First-principles data

PBEsol+DMFT run on Co5Ni3 (space group No. 65), uniaxial ε_[100] = +2.25%, ε_⊥ = 0 finished: largest persistent d-electron local moment in the paramagnet = 1.094 μ_B, maximum instantaneous local moment of a d shell = 1.704 μ_B, quasiparticle mass renormalisation = 2.763